Pt7Cu (space group Fm-3m) by r2SCAN+SOC → electronic DOS in a window of about ±0.4 eV centered on the Fermi energy 1.071 states/eV per atom